Simulation summary

According to r²SCAN, a Fe<sub>7</sub>Co(011) slab in #71 (outermost layer half a plane of Fe, subsurface Fe, Fe, Fe and Co) has a displacement of surface iron atoms away from the middle of the slab of -0.18 Å.
According to r²SCAN, a Zn<sub>2</sub>InGa<sub>2</sub>(101) slab in #139 (outermost layer half a plane of In, subsurface Ga) has a displacement of surface indium atoms away from the middle of the slab of -0.25 Å.
According to r²SCAN, a Magnéli phase V<sub>8</sub>O<sub>15</sub>(011) slab (outermost layer O, subsurface O, O, 2 O and V) has a displacement of surface oxygen atoms away from the middle of the slab of -0.39 Å.
At the r²SCAN+rVV10 level, a PtB<sub>2</sub>S<sub>4</sub>O<sub>16</sub>(-111) slab in #2 (outermost layer O (out of BO), subsurface O, B (out of BO) and 4 O) shows a displacement of surface oxygen atoms away from the middle of the slab of -0.54 Å.
At the r²SCAN level, a rock salt zinc(II) selenide(100) slab (outermost layer ZnSe, subsurface ZnSe) shows a displacement of surface zinc atoms away from the middle of the slab of -0.17 Å and a displacement of surface selenium atoms away from the middle of the slab of 0.16 Å.
At the r²SCAN level, a CoGeS(010) slab in #14 (outermost layer GeS, subsurface Co) shows a displacement of surface sulfur atoms away from the middle of the slab of 0.01 Å and a displacement of surface germanium atoms away from the middle of the slab of -0.05 Å.
At the r²SCAN level, a MnPd<sub>2</sub>(013) slab in #62 (outermost layer MnPd<sub>2</sub>, subsurface MnPd<sub>2</sub>) shows a displacement of surface palladium atoms away from the middle of the slab of -0.03 Å and a displacement of surface manganese atoms away from the middle of the slab of -0.06 Å.
According to r²SCAN, a cementite-type Cr<sub>3</sub>C(100) slab (outermost layer Cr, subsurface C) has a displacement of surface chromium atoms away from the middle of the slab of 0.01 Å.